## Si2N2O [Cmc21], B on Si's site, charge +1, C1 symmetry, local vibrational mode: the 2nd highest of 3, mostly of atoms other than the defect's B, in a phonon gap
RPBE at r²SCAN's lattice results
remark: its lab check passed, but had no case like this
harmonic wavenumber: 834 cm-1

## shorted capacitor of polar (Pca21) Hf0.5Zr0.5O2 (001) on Ti-ended TiN(111) and under Au(111), 8 cation planes thick, ordered alloy, rock-salt TiN and fcc Au strained to fit the film, abrupt single-domain model, polarization counted from cubic fluorite
PBEsol with a finer k-mesh on r²SCAN+rVV10 geometries results
remark: not checked against measurements; an electrode reconstructed
energy difference between the polarities (polarized up minus down): -1.63 J/m²

## β-Si3N4(0001) with 6.0 F and 6.0 NH per nm², Al atom (bonded to O and 2 C, and to F of the surface) of intact adsorbed AlMe2(OiPr), coverage 0.67 per nm²
PBEsol ΔSCF on r²SCAN+rVV10 geometries results
remark: its lab check passed, but had no case like this; its calibration, in a metal, may not carry over; at best metastable, as a reacted form is lower
core-level Al 2p3/2 binding energy (from the vacuum level of the adsorbate-free surface, calibrated to one measured line): 78.37 eV

## polar-face SiO2/4H-SiC structure with one C atom near the interface replaced by O, 0.5 Å into the 4H-SiC from interface 1, the Si face, (0001), of 4H-SiC against SiO2, at a site bonded to 4 Si
TASK results
remark: one site in one model; shallow levels aren't counted; its depth differs with its charge
stable charge with the Fermi level at the VBM of 4H-SiC: 2 e
stable charge with the Fermi level at the CBM of 4H-SiC: 0.00 e

## (10-10) face of bare ruthenium, ordered monolayer of the phosphonic acid C12H27O3P (R-PO(OH)2 → RPO3H* + ½ H2, R = dodecyl), 3.49 molecules per nm², 2 per cell
rev-vdW-DF2 results
remark: this kind of calculation missed its lab check; such changes were mostly too negative
change in work function on coating: -1.27 eV

## Ge(100)-(2×1) surface made up of H–Ge–Ge–SH dimers with all SH groups on one side of the row, band of the rock of CH3 bonded to Si (mixed with the antisymmetric Si-C stretch of CH3 bonded to Si; the 3rd highest in wavenumber of 3 such; 3 modes per cell) at the reacting site after the step S-H* + SiMe3(NMe2) → S-SiMe3* + HNMe2, 1.3 nm² cell
PBEsol results
remark: not checked against measurements; the product may have lower forms
infrared intensity (per cell, field normal to the surface): 0.0 km/mol

## C-for-O substitution with H introduced near the bixbyite In2O3(001)/amorphous Al2O3 heterointerface, 6.2 Å into the bixbyite In2O3 from interface 1
TASK results
remark: one site in one model; a metastable level in HSE06; the same calculation in HSE06 missed its lab check
transition level above valence band of bixbyite In2O3 (+2/+1): 1.62 eV
transition level above valence band of bixbyite In2O3 (+1/0): 1.71 eV
transition level above valence band of bixbyite In2O3 (0/-1): 1.71 eV

## amorphous ternary oxide containing indium and gallium in a mole ratio of 3 to 1, O atom (bonded to 1 In and 2 Ga; 2.64 Å from the defect) at an O vacancy (charge +2; the missing O was bonded to 3 In and 1 Ga; nearest metals In at 2.0 Å, In at 2.0 Å, Ga at 2.2 Å, In at 2.6 Å and Ga at 3.7 Å)
r2SCAN results
remark: not checked against measurements; a learned potential made the glass; without the cell's charged background, about 0.2 eV higher per unit of positive charge; with the core hole its sign may differ
initial-state O 1s binding-energy shift (relative to its element's mean in the defect-free film): -0.22 eV
initial-state O 1s binding-energy shift (relative to the same atom without the defect): 0.34 eV